Simulation summary

compound & space group & functional & DOS within ~0.4 eV of E$_{F}$ [states/eV per atom] & total energy with respect to the I4mm-ordered phase [meV/atom] \\
\hline
orthorhombic Hf$_{4}$Ag$_{3}$PdCu$_{4}$ & Pmm2, orthorhombic & GGA-PBEsol & 0.440 & -1.784 \\